Calculations on trigonal In₂Al₄AsP₅ [P3m1, No. 156] with PBEsol yield a formation energy of -0.41 eV/atom.